Computed values

Rh3Pb2Se2 (space group R-3m, #166) was studied in the RPA on formation and cohesion (on r2SCAN's orbitals), where its cohesive energy E_coh from ACFDT-RPA equals 4.31 eV/atom and its RPA energy of formation ΔE_f equals -0.36 eV/atom. a (0001)-oriented TbFe2Al surface (space group P-3m1, #164) was studied in r2SCAN meta-GGA, where its surface energy per unit area equals 1.7 J/m². Within r2SCAN+rVV10, NaTcO4 (space group P21/c, #14) is found to have a computed band gap of 3.7 eV. Within r2SCAN meta-GGA, YCoGe2 (space group Cmcm) is found to have an atomic volume of 18 Å3/atom. The (001) surface of Cu4Mo5O17 (space group P-1) was studied in r2SCAN meta-GGA, where its surface energy per unit area equals 0.4 J/m². CsAlS2 (space group C2/c, #15) was studied in HSE06 hybrid DFT, where its computed smallest direct band-gap energy E_g,dir equals 4.54 eV. a (331)-oriented fluorite-type RaF2 surface was studied in r2SCAN+rVV10, where its surface energy per unit area equals 0.5 J/m². Sr3IrN3 (space group P63/m) was studied in r2SCAN meta-GGA, where its E_f equals -0.7 eV/atom.